Simulation summary

| Crystal | Symmetry | System | Theory | Remark | Result |
|---|---|---|---|---|---|
| C2H8ClNOGe | P-1, no. 2 | at 4.5 GPa | HSE06+BSE | - | binding energy of the lowest direct exciton 1.129 eV; energy of the lowest bright exciton 4.704 eV; refractive index at 589 nm with excitons 1.877 |
| ordered Mg2Sn0.5Si0.5O4 | P3m1, no. 156 | +1% uniaxial strain along [1-100] | HSE06+BSE | - | binding energy of the lowest direct exciton 0.768 eV; refractive index at 589 nm with excitons 1.855 |
| fergusonite LuNbO4 | - | +2% uniaxial strain along [010], other dimensions held | HSE06+BSE | doubtful | binding energy of the lowest direct exciton 0.837 eV; refractive index at 589 nm with excitons 2.227 |
| C8H12N4 | P-1, no. 2 | - | HSE06+BSE | - | binding energy of the lowest direct exciton 3.928 eV |